| Crystal | Space group | System | Theory | Result |
|---|---|---|---|---|
| GaB2As2Sb | P3m1 | - | LDA | energy of formation 0.17 eV per atom |
| lithium tantalum niobium oxide (Li2TaNbO6) | R3 | - | PBEsol | volume 11.1 Å³ per atom |
| hafnium vanadium nitride (Hf2VN3) | P-3m1 | - | MACE-MPA-0 (machine-learned potential) | volume 10.7 Å³ per atom |
| SiO2 | P6222 | ε_biax = +1.5% in the (10-10) plane | Vashishta (force field) | energy relative to the unstrained cell 1.747 meV/atom; mean in-plane stress, positive in tension 1.362 GPa |